Simulation summary

When the aqueous species Ce(C3H5O3)(H2O)7²⁺ (tricapped trigonal prismatic, doublet, ligand bound by 1 alcohol OH and 1 carboxyl O, protonated at coordinated alcohol O; ligand, in any protonation state: L-lactate) is calculated with ωB97M-V/SMD//B3LYP-D4 with no outer waters, the IAO partial charge of Ce is 1.45 e, the intrinsic atomic orbital charge on the L-lactate ligand is -0.55 e, the mean net charge per inner-sphere water molecule in the intrinsic atomic orbital basis is 0.16 e, the intrinsic atomic orbital (IAO) charge of the most positive hydrogen is 0.427 e and the integrated spin density on Ce is 1.01.